* rhombohedral Al4C3 (R-3m), +2.4% uniaxial strain along [1-100], other dimensions held: MACE-MPA-0 (machine-learned potential) energy relative to the unstrained structure 5.890 meV per atom, stress along the uniaxial loading direction (positive for tension) 6.612 GPa
* wolframite NiWO4, -1.2% uniaxial deformation along [001]: r²SCAN magnetic moment per atom 0.33 μ_B/atom
* La2ScCoO6 (P4/mmm, no. 123), 3 GPa: GGA-PBEsol volume 11.7 Å3/atom
* Rh5B4 (P63/mmc, no. 194), 6 GPa: WC mean density of states in a window of roughly ±0.4 eV centred on EF 0.319 states/eV per atom
* In2AlAs3 (P3m1, no. 156), ε = -3% along [1-100], all other strain components zero: GGA-PBEsol (remark: doubtful: the gap is so narrow that the bands may be inverted) hole conductivity effective mass (directional harmonic mean) 0.056 m_e
* TaSi5C6 (P3m1, no. 156): PET-MAD-S 1.6 (machine-learned potential) enthalpy of formation -0.23 eV/atom
* Si2GeO6 (C2): HSE06@PBE calculated band gap Eg 6.48 eV
* GaAlO3 (Cm): GGA-PBE effective mass of electrons 0.31 m_e
* CsAgF3 perovskite, +2.25% uniaxial deformation along [110]: LDA mean density of states in a window of roughly ±0.2 eV centred on EF 0.215 states/eV per atom, energy relative to the unstrained structure 2.046 meV per atom, stress along the uniaxial loading direction (positive for tension) 1.729 GPa
* Na2Fe2B2O7 (P-31c, no. 163): r²SCAN magnetic moment per atom 0.00 μ_B/atom
* ScGe2SbTe5 (P3m1, no. 156), +2% (0001) biaxial strain: rev-vdW-DF2 a 4.299 angstrom, c-axis length 16.78 angstrom, D_calc 5.873 g/cm3, mean nearest-neighbor separation 2.953 angstrom, shortest bond length from Sc to its first coordination sphere 2.905 angstrom, largest Sc–ligand distance in the first coordination shell 3.036 angstrom
* GeSi2N4 (Pm, no. 6), +1.5% (100) biaxial strain: GGA-PBE a 7.754 angstrom, lattice constant b 3.032 angstrom, c-axis length 7.937 angstrom, D_calc 3.812 g/cm3, mean nearest-neighbor separation 1.767 angstrom, shortest bond length from Ge to its first coordination sphere 1.830 angstrom
* W3MoSe4Te4 (Pmm2, no. 25), +3% biaxial strain in (010), no Poisson relaxation: PBE+D3(BJ) mean nearest-neighbor separation 2.614 angstrom, shortest bond length from Mo to its first coordination sphere 2.569 angstrom, largest Mo–ligand distance in the first coordination shell 2.742 angstrom
* NaKClI (R3m, no. 160), 2 GPa: GGA-PBEsol volume 28.8 Å3/atom
* chromatite (CaCrO4), -1.5% (001) biaxial strain: mBJ effective mass of electrons 2.20 m_e
* wurtzite BeTe, +0.75% uniaxial deformation along [11-20]: GFN1-xTB (tight binding) volume 21.5 Å3/atom